compound	space group	method	magnetic moment [μ_B/atom]
monoclinic Sc2Ti2O7 (scandium titanium oxide)	C2/c	r²SCANh	0.00